Simulation summary

[HSE06] MgZnSe2 (P-4m2), Re on Zn's site, an ordered alloy (remark: a charge may not be stable): most positive stable charge = 3 e
[HSE06] zeta-niobium(V) oxide, Ar_i (remark: a lower state may be missing; the carriers may be the host's own; a further charge may be stable; this method missed its lab check): most positive stable charge = 4 e